Compound, Symmetry, Case, Functional, Result, experiment
zirconium nickel germanide ZrNi4Ge2, P42/mnm, "(1 1 0) facet, no spin", LDA, γ_surf 2.20 J m-2, -
Hf3TaTl2B6, P3m1, -, r²SCAN, mean atomic volume 13.1 Å³/atom, -
Mg2Pd6B, Fm-3m, (110) surface, r²SCAN, WF 4.20 eV, -
delta-molybdenum mononitride, P63mc, no spin, r²SCAN, D_calc 9.09 g/cm3; E_coh per atom 5.72 eV/atom; electronic DOS g(E_F) 0.337 per eV per atom, MoN (hexagonal): density 9.18 g/cm³ (theoretical (full) density)
sodium yttrium sulfide NaY4S5, Immm, no spin, r²SCAN, mean atomic volume 21.3 Å³/atom, -
C12As4N12IF31, P1, -, HSE06+D3, formation energy -1.24 eV/atom, -
ordered Hg0.3Cd0.7F2, C2/m, -, r2SCAN+rVV10, modulus of rigidity 31 GPa; Young's modulus E 85 GPa, -
TcBi30CaSe40S8, P1, -, r2SCAN+rVV10, formation energy -0.40 eV/atom, -
manganese tungsten oxide MnW3O12, P-1, -, r2SCAN+U, B_0 51 GPa, -
Pd11Ag24As, Cm, -, r²SCAN, D_calc 10.73 g/cm3; energy relative to competing phases 42 meV per atom; E_coh per atom 3.31 eV/atom; electronic DOS g(E_F) 0.28 per eV per atom, -
Be5CN2, I-4m2, "neutral N vacancy, N-rich", r²SCAN, E_f 5.20 eV, -
lead titanium oxide Pb3Ti2O7, Pmm2, -, HSE06, calculated energy band gap 2.95 eV, -
Mg-Ni-Pd-In compound MgNiPdIn, F-43m, "(1 1 0) facet, no spin", r²SCAN, WF 4.33 eV, -
ordered K0.5Na0.5P, P212121, (1 0 2) facet, r²SCAN, γ_surf 0.32 J m-2, -
niobium vanadium oxide NbVO4, Pbcn, (0 0 1) facet, r²SCAN, γ_surf 1.00 J m-2, -
cesium barium rhenium oxide CsBa2ReO6, P21/c, -, HSE06, calculated E_g (direct) 3.56 eV, -
scandium niobium aluminum boride ScNb2AlB4, P63/mmc, -, r²SCAN, B_0 202 GPa, -
Lu-Hf compound Lu2Hf3, Cmcm, compare: mixture, RPBE, DFT-RPBE band gap energy E_g 0.00 eV, -
CsSe3S3, C2/c, -, HSE06, calculated E_g (direct) 2.14 eV, -
Al3AsS3, Pc, -, HSE06, calculated energy band gap 3.15 eV, -
strontium manganese oxide Sr5Mn5O13, P4/m, O self-interstitial (O_i), r2SCAN+U, binding energy E_b of one inserted O atom 1.43 eV; volume change on inserting one O atom -1.8 Å3; ΔM_tot of the cell on adding one O atom 0.00 μB; magnitude of the relaxation volume of a single O interstitial 1.8 Å3, -
wurtzite beryllium sulfide, P63mc, (21-30) facet, r2SCAN+rVV10, γ_surf 0.81 J m-2, -
manganese vanadium nitride Mn4VN5, P4/nmm, "neutral vacant N site (Va_N), N-rich", r²SCAN, E_f 0.63 eV, -
La2ThScNi3Cu, Pmm2, -, r²SCAN, B_0 62 GPa, -